DFT results

MACE-MPA-0 (machine-learned potential) gives the (001) surface of β-SbO2 [C2/c] (3.9 Å film) a surface energy per unit area of 0.61 J m-2.
DFT-PBE gives the (001) facet of FeCrSi₂ [#4] (13.5 Å slab) (remark: doubtful: it includes the strain energy of another functional's geometry) a surface energy per unit area of 2.71 J m-2.
DFT (LDA) predicts that the (101) facet of Mg₄SiGe [#123] (3.6 Å slab) has a surface energy per unit area of 0.74 J m-2.
DFT-PBE predicts that the (010) facet of BaPSe₃ [#14] (8.1 Å slab) has a surface energy per unit area of 0.36 J m-2.
DFT (r2SCAN) gives the (001) facet of YbSi [#63] (11.5 Å slab) a surface energy per unit area of 0.95 J m-2.
vdW-DF gives the (112̄0) facet of Ti₂CN [#166] (7.6 Å slab) (remark: doubtful: it includes the strain energy of another functional's geometry) a surface energy per unit area of 3.15 J m-2.
DFT-PBE predicts that the (0001) facet of alpha-Ti [#194] (13.7 Å slab) (remark: doubtful: it includes the strain energy of another functional's geometry) has a surface energy per unit area of 2.00 J m-2. In the lab, Ti (P63/mmc) shows a mean surface energy of 1.7 J/m².
MACE-MPA-0 (machine-learned potential) predicts that the (010) facet of InAl₄As₄Sb [#44] (6.2 Å slab) has a surface energy per unit area of 0.55 J m-2.
DFT-PBEsol gives the (100) facet of Ga₂Te₅ [#87] (3.9 Å slab) a surface energy per unit area of 0.39 J m-2.
DFT-PBE predicts that the (100) facet of TaNbO₅ [#31] (9.6 Å slab) has a surface energy per unit area of 0.70 J m-2.
DFT-PBE predicts that the (10-10) surface of Hf2ZrTa3N6 [P-62m] (4.6 Å film) has a surface energy per unit area of 2.33 J m-2.
DFT-PBEsol gives the (100) facet of TiNbO₄ [#44] (5.9 Å slab) a surface energy per unit area of 0.43 J m-2.
DFT (r2SCAN) gives the (100) surface of Ru5Rh2 [C2/m] (8.8 Å film) a surface energy per unit area of 2.85 J m-2.
PET-OMat-S (machine-learned potential) gives the (010) surface of ZrTiO4 [P21212] (7.7 Å film) a surface energy per unit area of 1.11 J m-2.
DFT-PBEsol predicts that the (001) surface of IrSn4 [Ccce] (12.6 Å film) has a surface energy per unit area of 1.08 J m-2.
DFT-PBE predicts that the (100) facet of NbP [#109] (6.7 Å slab) has a surface energy per unit area of 2.58 J m-2.
MACE-MPA-0 (machine-learned potential) gives the (100) surface of W4Mo [C2/m] (12.9 Å film) a surface energy per unit area of 3.58 J m-2.
DFT (r2SCAN) gives the (110) facet of CsKF₂ [#123] (5.7 Å slab) a surface energy per unit area of 0.13 J m-2.
DFT-PBEsol gives the (110) facet of RuNiAl₂ [#123] (8.4 Å slab) a surface energy per unit area of 2.18 J m-2.
DFT-PBE gives the (100) facet of InAlO₃ [#12] (12.6 Å slab) (remark: doubtful: it includes the strain energy of another functional's geometry) a surface energy per unit area of 0.37 J m-2.
DFT-PBE gives the (112̄0) facet of In₂Ga₃As₅ [#160] (8.4 Å slab) a surface energy per unit area of 0.45 J m-2.
PET-OMAD-S (machine-learned potential) predicts that the (100) facet of rutile VO₂ [#136] (4.5 Å slab) has a surface energy per unit area of 0.87 J m-2.
DFT (r2SCAN) gives the (112̄0) facet of CoFe [#187] (8.6 Å slab) (remark: doubtful) a surface energy per unit area of 3.75 J m-2.
revTPSS predicts that the (100) facet of low cristobalite (SiO₂) (12.7 Å slab) (remark: doubtful: it includes the strain energy of another functional's geometry) has a surface energy per unit area of 1.99 J m-2. In experiments on SiO2 (amorphous), the mean surface energy is 0.27 J/m² (surface enthalpy).